Simulation summary

SrCoAsO₆ (space group P312), (112̄0) slab, thickness t = 4.9 Å; hybrid DFT (HSE06); magnetization M 0.22 μB/atom
La4AlGa3 (space group C2/m); PET-OMAD-S (machine-learned potential); maximum zone-centre phonon frequency ω_max of the modelled cell 258.6 cm^-1; formation energy referenced to the Cmcm phases of LaAl and LaGa -19.04 meV per atom
Ni₂SiO₄ (nickel orthosilicate) (space group Fd3̄m), W substituting for Ni (W_Ni), 25% W-doped; r2SCAN+rVV10 (remark: doubtful: differences from other cells or methods may come from unequal k-meshes, smearings or other settings); maximum local spin moment 1.608 μ_B
zirconium titanium nitride (ZrTiN) (space group Pmmn); hybrid DFT (HSE06); DOS within ~0.2 eV of E_F 0.483 states/eV per atom
titanium selenide (Ti₃Se) (space group I4̄); DFT-PBEsol; single-crystal elastic constant C33 257.9 GPa; single-crystal elastic constant C44 57.68 GPa; Poisson's ratio (Hill) 0.301; longitudinal sound velocity v_l (polycrystalline) 6.203 km/s; transverse elastic wave velocity in the polycrystal 3.309 km/s; Debye characteristic temperature from elastic data 438.8 K
CoPt3 (space group Pm-3m), (111) surface, 6.6 Å film; DFT (r2SCAN); maximum local spin moment 2.301 μ_B
ordered AlP₀.₁₂₅As₀.₆₂₅Sb₀.₂₅ (space group Cm), neutral vacancy on the Al sublattice (V_Al) (site 3 of 8), 32-atom cell, chemical potentials of the pure elements; AM05 (remark: doubtful: it includes the strain energy of another functional's geometry); energy of formation 3.81 eV
intermetallic Ir₂Cu₃Al₅ (space group C2/m), Pd substituting for Cu (Pd_Cu) (10-fold site), 1 of 12 replaced; hybrid DFT (HSE06); DOS within ~0.4 eV of E_F 0.255 states/eV per atom
B₃P₂As (space group P3m1), neutral vacancy on the B sublattice (V_B) (next to 1 As and 3 P), 24-atom cell, chemical potentials of the pure elements; vdW-DF-cx (remark: doubtful: it includes the strain energy of another functional's geometry); energy of formation 3.24 eV
intermetallic YbPb₃ (space group Pm3̄m), (111) slab, thickness t = 5.6 Å; HISS+SOC (remark: doubtful); DOS within ~0.2 eV of E_F 0.479 states/eV per atom
barium titanium ruthenium oxide (Ba₂TiRuO₆) (space group I4/mmm), Sr substituting for Ba (Sr_Ba), 1 of 6 replaced; PBEsol+DMFT; maximum long-time d-shell magnetic moment in the paramagnetic phase 1.585 μ_B; highest instantaneous on-site magnetic moment of the d electrons 2.009 μ_B
barium strontium manganese oxide (BaSrMnO₄) (space group I4mm), Al substituting for Mn (Al_Mn), 1 of 4 replaced; r2SCAN+rVV10; total spin magnetic moment of the cell 2 μ_B; maximum local spin moment 2.571 μ_B